formula; space group; system; method; remark; ¹³C isotropic hyperfine parameter a_iso [MHz]; b(¹³C) (where A∥ = a + 2b) [MHz]; site spin magnetisation (Voronoi-cell integration) [electrons]
4H-SiC; P63mc; Rh on Si's site, 4H polytype, charge -1, spin 1, on the hexagonal site of Si, about Cs symmetry, nucleus: C with 4 Si at 1.87 to 1.89 Å, 4.77 Å from the atom with the most spin, mean of 4 alike; PBEsol on HSE06 geometries; the ground state is unsure; 7.86; 0.97; 0.019